Computed values

TASK run on N_O near the a-Al2O3/a-InGaZnO4 interface, at a depth of 0.2 Å in amorphous InGaZnO4 from interface 1 (remark: one site in one model; a metastable level in HSE06; the glass itself may hold the carrier; includes a wider rearrangement of the stack; an unsure charge correction; its depth differs with its charge; the same calculation in HSE06 missed its lab check) finished: +7/+6 CTL referenced to the VBM of amorphous InGaZnO4 = 0.59 eV
TASK run on S-decorated O vacancy near the interface of amorphous SiO2 on amorphous InGaZnO4, at a depth of 0.7 Å in amorphous InGaZnO4 from interface 2 (remark: one site in one model; the glass itself may hold the carrier; the same calculation in HSE06 missed its lab check) finished: +2/0 CTL referenced to the VBM of amorphous InGaZnO4 = 0.64 eV
HISS run on interstitial O near the interface of amorphous HfO2 on amorphous InGaZnO4, 5.5 Å into the amorphous HfO2 from interface 2, bonded to 2 Hf + 1 O at charge +2, bonded to 3 Hf at charge -2 (remark: one site in one model; a metastable level in HSE06; the defect moves or rebonds away from this site; its depth differs with its charge; the same calculation in HSE06 missed its lab check) finished: +2/+1 CTL referenced to the VBM of amorphous InGaZnO4 = 2.01 eV, +1/0 CTL referenced to the VBM of amorphous InGaZnO4 = 1.61 eV, 0/-1 CTL referenced to the VBM of amorphous InGaZnO4 = 2.79 eV